Formula & Symmetry & Functional & Result \\
\hline
Ti$_{3}$PN & Cmcm & r2SCAN meta-GGA & Fermi-level DOS projected onto Ti 3d orbitals (per eV per Ti atom) 0.61; Fermi-level DOS projected onto P 3p orbitals (per eV per P atom) 0.067; Fermi-level DOS projected onto N 2p orbitals (per eV per N atom) 0.057 \\
CaAg$_{8}$Bi$_{3}$ & P3m1 & r2SCAN meta-GGA & Fermi-level DOS projected onto Ca 3d orbitals (per eV per Ca atom) 0.30; Fermi-level DOS projected onto Ag 4d orbitals (per eV per Ag atom) 0.031; Fermi-level DOS projected onto Bi 6s orbitals (per eV per Bi atom) 0.023; Fermi-level DOS projected onto Bi 6p orbitals (per eV per Bi atom) 0.47 \\
Hf4SiAs & P4/mcc & r2SCAN meta-GGA & Fermi-level DOS projected onto Hf 5d orbitals (per eV per Hf atom) 0.41; Fermi-level DOS projected onto Si 3p orbitals (per eV per Si atom) 0.067; Fermi-level DOS projected onto As 4s orbitals (per eV per As atom) 0.007; Fermi-level DOS projected onto As 4p orbitals (per eV per As atom) 0.072 \\
YNiIn & P-62m & r2SCAN meta-GGA & Fermi-level DOS projected onto Y 4d orbitals (per eV per Y atom) 1.03; Fermi-level DOS projected onto Ni 3d orbitals (per eV per Ni atom) 0.55; Fermi-level DOS projected onto In 5s orbitals (per eV per In atom) 0.027; Fermi-level DOS projected onto In 5p orbitals (per eV per In atom) 0.80 \\
ZrTi$_{2}$Ni$_{3}$PdAs$_{4}$ & Pm & r2SCAN meta-GGA & Fermi-level DOS projected onto Zr 4d orbitals (per eV per Zr atom) 0.18; Fermi-level DOS projected onto Ti 3d orbitals (per eV per Ti atom) 0.36; Fermi-level DOS projected onto Ni 3d orbitals (per eV per Ni atom) 0.16; Fermi-level DOS projected onto Pd 4d orbitals (per eV per Pd atom) 0.065; Fermi-level DOS projected onto As 4s orbitals (per eV per As atom) 0.003; Fermi-level DOS projected onto As 4p orbitals (per eV per As atom) 0.063 \\
FeNiPd$_{14}$ & Amm2 & r2SCAN meta-GGA & Fermi-level DOS projected onto Fe 3d orbitals (per eV per Fe atom) 0.38; Fermi-level DOS projected onto Ni 3d orbitals (per eV per Ni atom) 0.82; Fermi-level DOS projected onto Pd 4d orbitals (per eV per Pd atom) 0.93 \\
Sn$_{5}$SbTe$_{4}$ & I4/mmm & r²SCAN+rVV10 & Fermi-level DOS projected onto Sn 5s orbitals (per eV per Sn atom) 0.097; Fermi-level DOS projected onto Sn 5p orbitals (per eV per Sn atom) 0.11; Fermi-level DOS projected onto Sb 5s orbitals (per eV per Sb atom) 0.031; Fermi-level DOS projected onto Sb 5p orbitals (per eV per Sb atom) 0.57; Fermi-level DOS projected onto Te 5s orbitals (per eV per Te atom) 0.011; Fermi-level DOS projected onto Te 5p orbitals (per eV per Te atom) 0.17 \\
Mg$_{2}$Ir$_{3}$P & R-3m & r2SCAN meta-GGA & Fermi-level DOS projected onto Ir 5d orbitals (per eV per Ir atom) 0.52; Fermi-level DOS projected onto P 3p orbitals (per eV per P atom) 0.18 \\
Cu$_{3}$Zn & Imm2 & r2SCAN meta-GGA & Fermi-level DOS projected onto Cu 3d orbitals (per eV per Cu atom) 0.081; Fermi-level DOS projected onto Zn 3d orbitals (per eV per Zn atom) 0.007 \\
MnPd$_{2}$Cu & I4/mmm & r2SCAN meta-GGA & Fermi-level DOS projected onto Mn 3d orbitals (per eV per Mn atom) 0.25; Fermi-level DOS projected onto Pd 4d orbitals (per eV per Pd atom) 0.15; Fermi-level DOS projected onto Cu 3d orbitals (per eV per Cu atom) 0.14 \\
SrAu8Bi3 & P3m1 & r2SCAN meta-GGA & Fermi-level DOS projected onto Sr 4d orbitals (per eV per Sr atom) 0.21; Fermi-level DOS projected onto Au 5d orbitals (per eV per Au atom) 0.045; Fermi-level DOS projected onto Bi 6s orbitals (per eV per Bi atom) 0.015; Fermi-level DOS projected onto Bi 6p orbitals (per eV per Bi atom) 0.32 \\
Sn$_{3}$TeSe$_{3}$ & P2$_{1}$/m & r²SCAN+rVV10 & Fermi-level DOS projected onto Sn 5s orbitals (per eV per Sn atom) 0.19; Fermi-level DOS projected onto Sn 5p orbitals (per eV per Sn atom) 0.11; Fermi-level DOS projected onto Te 5s orbitals (per eV per Te atom) 0.009; Fermi-level DOS projected onto Te 5p orbitals (per eV per Te atom) 0.29; Fermi-level DOS projected onto Se 4p orbitals (per eV per Se atom) 0.29 \\
Sc$_{8}$Rh$_{2}$Al & Imm2 & r2SCAN meta-GGA & Fermi-level DOS projected onto Sc 3d orbitals (per eV per Sc atom) 0.71; Fermi-level DOS projected onto Rh 4d orbitals (per eV per Rh atom) 0.23; Fermi-level DOS projected onto Al 3p orbitals (per eV per Al atom) 0.22 \\
MgAg$_{2}$Au$_{2}$ & C2/m & r2SCAN meta-GGA & Fermi-level DOS projected onto Ag 4d orbitals (per eV per Ag atom) 0.038; Fermi-level DOS projected onto Au 5d orbitals (per eV per Au atom) 0.057 \\
FeNiP & P-62m & r2SCAN meta-GGA & Fermi-level DOS projected onto Fe 3d orbitals (per eV per Fe atom) 0.80; Fermi-level DOS projected onto Ni 3d orbitals (per eV per Ni atom) 0.39; Fermi-level DOS projected onto P 3p orbitals (per eV per P atom) 0.17 \\
Y5SnS5 & C2/m & r²SCAN+rVV10 & Fermi-level DOS projected onto Y 4d orbitals (per eV per Y atom) 0.34; Fermi-level DOS projected onto Sn 5s orbitals (per eV per Sn atom) 0.001; Fermi-level DOS projected onto Sn 5p orbitals (per eV per Sn atom) 0.10; Fermi-level DOS projected onto S 3p orbitals (per eV per S atom) 0.034 \\